DFT results

| Compound | Space group | System | Functional | Remark | Result |
|---|---|---|---|---|---|
| zinc blende GeSi | - | boron substituting for silicon neighboring a fluorine interstitial (B_Si–F_i), an ordered alloy, charge -1, spin 1/2, about C3v symmetry, nucleus: B with 1 F at 1.43 Å and 3 Ge at 2.14 Å, part of the defect, 3.63 Å from the atom with the most spin | DD-PBE0 on HSE06 geometries | this charge is never the stable one; probably depends on the cell's size | isotropic hyperfine parameter a for ¹¹B 1.85 MHz; ¹¹B anisotropic hyperfine constant b (A∥ = a + 2b) 0.80 MHz; boron-11 quadrupole coupling constant (QCC) 0.97 MHz; atomic spin population (Voronoi partitioning) 0.007 electrons |
| α-quartz silicon(IV) oxide | - | boron substituting for silicon neighboring a sodium interstitial (B_Si–Na_i), charge -1, spin 1/2, about C1 symmetry, nucleus: B with 4 O at 1.44 to 1.51 Å, part of the defect, 5.3 Å from the atom with the most spin | DD-PBE0 on HSE06 geometries | this charge is never the stable one | isotropic hyperfine parameter a for ¹¹B 0.02 MHz; ¹¹B anisotropic hyperfine constant b (A∥ = a + 2b) 0.15 MHz; boron-11 quadrupole coupling constant (QCC) -0.73 MHz; atomic spin population (Voronoi partitioning) 0.000 electrons |
| h-boron nitride | P63/mmc, hexagonal | nitrogen antisite on the boron site neighboring a hydrogen interstitial (N_B–H_i), at the measured lattice, charge 0, spin 1/2, about Cs symmetry, nucleus: B with 3 N at 1.45 to 1.48 Å, 2.51 Å from the atom with the most spin, mean of 2 alike | r2SCAN on HSE06 geometries | in a test radical the isotropic part was over 25% off the all-electron value | isotropic hyperfine parameter a for ¹¹B 11.1 MHz; ¹¹B anisotropic hyperfine constant b (A∥ = a + 2b) 2.90 MHz |
| zircon-type hafnium(IV) silicate | - | boron substituting for silicon neighboring a hydrogen interstitial (B_Si–H_i), charge +1, spin 1/2, about C1 symmetry, nucleus: B with 4 O at 1.41 to 1.58 Å, part of the defect, 1.55 Å from the atom with the most spin | PBEsol on HSE06 geometries | - | isotropic hyperfine parameter a for ¹¹B -14.7 MHz; ¹¹B anisotropic hyperfine constant b (A∥ = a + 2b) 2.04 MHz; boron-11 quadrupole coupling constant (QCC) -1.08 MHz; atomic spin population (Voronoi partitioning) -0.010 electrons |
| 2H-aluminium nitride | - | boron substituting for aluminum neighboring scandium substituting for aluminum (BAl–ScAl), charge -1, spin 1/2, about C1 symmetry, nucleus: B with 4 N at 1.55 to 1.72 Å, part of the defect, 3.14 Å from the atom with the most spin | PBEsol on HSE06 geometries | - | isotropic hyperfine parameter a for ¹¹B 61.1 MHz; ¹¹B anisotropic hyperfine constant b (A∥ = a + 2b) 1.77 MHz; boron-11 quadrupole coupling constant (QCC) -0.83 MHz; atomic spin population (Voronoi partitioning) 0.024 electrons |